At the PBEsol level, AgPS (space group Pnma) shows a DOS near EF (about ±0.4 eV) of 0.069 states/eV per atom.